Computed values

Task: estimate the optB88-vdW//rev-vdW-DF2 result for dissociation of adsorbed CH3N(CH3)CH2CH into CH3N(CH3)CHCH* and H* on Al-terminated NiAl(100) (remark: not checked against measurements).
Answer: ΔrE for separately adsorbed species -0.42 eV

Q: What does RPBE//rev-vdW-DF2 give for the formation of SiH2CH3* and H* from SiH3CH3* on the Ni/Si-terminated NiSi(111) slab with PF3 preadsorbed at a surface density of 2.6 nm⁻² (simulation cell of 1.16 nm² in the surface plane) (remark: not checked against measurements; the layer rearranges into a higher form than its reference, and a lower one may exist)?
A: The ΔrE for separately adsorbed species is -0.98 eV.

Q: What does rev-vdW-DF2 give for AlH(CH3)2* dissociation to AlH(CH3)* + CH3* on Ni2Al3(10-11)-Al (remark: this method puts whole depositions too far uphill)?
A: The ΔrE for separately adsorbed species is -0.46 eV.

Q: What does rev-vdW-DF2 give for the CH3CHCH3* → CH3CCH3* + H* step on the (101) face of Al/Cu-terminated θ-CuAl2 (remark: not checked against measurements)?
A: The ΔrE for separately adsorbed species is 0.63 eV.